Simulation summary

Task: estimate the HSE12s result for orthorhombic Y₂LuSc₃Pd₆ (Immm).
Answer: average volume per atom 20 Å3/atom

Q: What does DFT (PBEsol) give for triclinic Al₂Ga₄N₂P₃As (P1)?
A: The average volume per atom is 17 Å3/atom.

Task: estimate the MACE-MPA-0 (machine-learned potential) result for La2RhPdGe4 (Amm2).
Answer: average volume per atom 21 Å3/atom

Q: What does SevenNet-0 (machine-learned potential) give for Ba3In2O4S2 (I4/mmm)?
A: The average volume per atom is 21 Å3/atom.

Task: estimate the DFT (PBEsol) result for monoclinic Sr₂SnS₃ (C2/c).
Answer: average volume per atom 26 Å3/atom

Task: estimate the DFT (PBEsol) result for orthorhombic Ba₄AsBr₅ (Immm).
Answer: average volume per atom 39 Å3/atom

Task: estimate the DFT (PBEsol) result for orthorhombic CuAgP₂Se₂ (Pmc2₁).
Answer: average volume per atom 21 Å3/atom

Task: estimate the PET-OMat-S (machine-learned potential) result for Ba3SiO (Pnma).
Answer: average volume per atom 32 Å3/atom

Task: estimate the DFT (PBEsol) result for YRuSn3 (I4mm).
Answer: average volume per atom 24 Å3/atom

Q: What does PET-OMat-S (machine-learned potential) give for hexagonal UIrSn (P6̄2m)?
A: The average volume per atom is 21 Å3/atom.

Task: estimate the r2SCAN+rVV10 result for tetragonal PdNi₂Al₃ (P4/mmm).
Answer: average volume per atom 12 Å3/atom

Task: estimate the r2SCAN+rVV10 result for orthorhombic Pb₃Sn₂SeTe₄ (Imm2).
Answer: average volume per atom 32 Å3/atom

Q: What does mBEEF give for monoclinic MgZnSiO₄ (P2/m)?
A: The average volume per atom is 9 Å3/atom.

Task: estimate the DFT (PBEsol) result for tetragonal Ag₂Bi₂ZrO₄Se₂ (I4/mmm).
Answer: average volume per atom 16 Å3/atom

Q: What does Stillinger-Weber (force field) give for triclinic Cd₂Hg₄Se₃S₃ (P1)?
A: The average volume per atom is 26 Å3/atom.

Task: estimate the r2SCAN+rVV10 result for ZrCoSi (Pnma).
Answer: average volume per atom 15 Å3/atom